Computed values

When an O atom (of a hydroxyl; neighbours Zn at 1.97 Å (which has 4 O), Zn at 1.99 Å (5 O); H at 0.972 Å; 0.97 Å from the defect) at interstitial H (charge +1; as a hydroxyl; nearest metals Zn at 2.4 Å, Zn at 2.5 Å, In at 2.7 Å, Ga at 2.7 Å and Zn at 2.8 Å) in amorphous InGaZnO4 (cooled at 3 K/ps) (1 eV broadening, energy scale calibrated to ZnO's measured peak) is calculated with LAK with a full core hole on r²SCAN geometries (remark: such values missed their lab check; a learned potential made the glass; includes a lasting rearrangement of the glass), the onset of the O K-edge absorption (where the cross-section reaches 0.25 Mb) is 533.23 eV, the centroid of the O K-edge absorption (over 528 to 548 eV) is 539.36 eV, the peak energy of the O K-edge absorption (1st of 3 peaks) is 536.7 eV, the peak energy of the O K-edge absorption (2nd of 3 peaks) is 541.5 eV and the peak energy of the O K-edge absorption (3rd of 3 peaks) is 545.0 eV.
We ran DFT-r2SCAN on a Zn atom (bonded to 4 O; 3.89 Å from the defect) at an O vacancy holding two H (charge 0; as two H on metals; the missing O was bonded to 2 Ga and 1 Zn; nearest metals Ga at 1.7 Å, Zn at 1.9 Å, Ga at 2.9 Å, Zn at 3.4 Å and Zn at 3.6 Å) in Ga-Zn-O in the amorphous phase (Ga:Zn at. ratio 1:5) (remark: such values missed their lab check; a learned potential made the glass; includes a lasting rearrangement of the glass) and found that its quadrupole coupling C_Q of ⁶⁷Zn is -21.8 MHz and its field-gradient asymmetry η is 0.55.
When Ag self-diffusion along the Σ9 (221)[1-10] symmetric tilt grain boundary in fcc Ag is calculated with DFT-r2SCAN (remark: this method missed its lab check), the formation energy of the Ag vacancy is 0.53 eV and the formation energy of the Ag self-interstitial is 0.81 eV.
We ran PBEsol on HSE06 geometries on a V_Si-Hᵢ pair in zinc-blende GeSi (an ordered alloy, charge 0, spin 1/2, about Cs symmetry, nucleus: Si with 4 Ge at 2.39 to 2.42 Å, 5.96 Å from the atom with the most spin, mean of 2 alike) and found that its net spin on the atom (in its Voronoi cell) is 0.027 electrons.